Simulation summary

[DFT-HSE06] Zn7Al in C2/m, neutral missing zinc atom (next to 4 Al and 8 Zn), 32-atom cell: density of electronic states g(E) within roughly 0.4 eV on either side of the Fermi level = 0.278 states/eV per atom
[DFT-PBEsol] B2 MnPd in Pm-3m, substitutional iron on the manganese site, 1 in 16: density of electronic states g(E) within roughly 0.4 eV on either side of the Fermi level = 0.711 states/eV per atom, spin polarization around the Fermi energy = 8.09 %, highest spin magnetic moment among all atomic sites = 3.866 μB
[DFT-HSE06] Ca3Zn in Cmcm, neutral boron at an interstitial site, 24-atom cell: density of electronic states g(E) within roughly 0.4 eV on either side of the Fermi level = 0.731 states/eV per atom
[DFT (LDA)] MnAl10Au2 in P1, close pair: density of electronic states g(E) within roughly 0.4 eV on either side of the Fermi level = 0.494 states/eV per atom, spin polarization around the Fermi energy = -9.71 %, total magnetic moment per cell = 0.817 μB, highest spin magnetic moment among all atomic sites = 0.794 μB
[DFT-PBEsol] CsKRhF6 in P3m1: density of electronic states g(E) within roughly 0.4 eV on either side of the Fermi level = 0.572 states/eV per atom, spin polarization around the Fermi energy = -60.54 %, highest spin magnetic moment among all atomic sites = 0.532 μB, mixing enthalpy with respect to P-3m1 Cs2RhF6 and P-3m1 K2RhF6 = 12.55 meV per atom
[DFT-PBEsol] SrCaIrGaO6 in Cm: density of electronic states g(E) within roughly 0.4 eV on either side of the Fermi level = 0.477 states/eV per atom, spin polarization around the Fermi energy = -24.53 %, highest spin magnetic moment among all atomic sites = 0.895 μB, mixing enthalpy with respect to C2/m Sr2IrGaO6 and C2/m Ca2IrGaO6 = 6.375 meV per atom
[DFT-HSE06] ScCoIn5 in P4/mmm, neutral missing indium atom (11-fold site), 28-atom cell: density of electronic states g(E) within roughly 0.4 eV on either side of the Fermi level = 0.356 states/eV per atom
[r²SCAN+SOC] ZrTi3C2S2 in P3m1: density of electronic states g(E) within roughly 0.4 eV on either side of the Fermi level = 0.292 states/eV per atom